DFT results

According to r2SCAN, BaGd₂Se₆ (space group Immm) has an area-averaged γ of the equilibrium crystal shape (ECS) of 0.43 J/m2, a Wulff area ratio A_{hkl}/A_total for the dominant form of 25 %, a flatness of the minimum-surface-energy crystal shape of 1.09, an elongation ratio of the Wulff shape of 1.23, a sphericity Ψ of the equilibrium particle shape of 0.918 and an E_form (5 nm NP) of -1.624 eV atom⁻¹. At the r2SCAN level, the (110) face of ordered In₀.₇₅Al₁.₂₅O₃ (space group Ia3̄d) shows a surface energy of 2.07 J/m2. According to r2SCAN+rVV10, CsBi5Te8 (space group C2/m) has an E_form of -0.39 eV atom⁻¹. At the r2SCAN level, BaMg₄Ge₂ (space group P4₂/mnm) shows a net magnetic moment μ of 0.00 μB/atom. According to r2SCAN+rVV10, wurtzite CdTe has a DOS effective mass of electrons mde of 0.10 m0, a DOS effective mass md* for holes of 1.32 m0, a closest approach in energy of the next band to the lowest conduction band in the vicinity of the CBM of 0.70 eV, a smallest principal value of the conduction-band effective mass tensor of 0.09 m0, a heaviest principal electron mass of 0.11 m0 and an energy separation between the CBM and the opposite-spin conduction band edge of 0.00 eV. When CdTe (F-43m) is measured, the electron mass is 0.1 m_e (298 K). At the r2SCAN level, a neutral vacant oxygen site (Va_O) in Ba₂IrO₄ (space group I4/mmm) shows a change in total supercell magnetisation on introducing a vacancy of 2.16 μB. According to HSE06, BaHf(PO₄)₂ (space group C2/m) has a computed smallest direct band-gap energy Eg,dir of 6.91 eV. At the r2SCAN level, ordered Sn₀.₅Ge₀.₅S (space group Pmc2₁) shows a smallest principal value of the conduction-band effective mass tensor of 0.27 m0, a heaviest principal electron mass of 0.52 m0, a vertical energy gap from the conduction band edge to the next band up of 0.55 eV, a closest approach in energy of the next band to the lowest conduction band in the vicinity of the CBM of 0.26 eV, an energy separation between the CBM and the opposite-spin conduction band edge of 0.00 eV and a smallest principal effective mass of holes of 0.24 m0.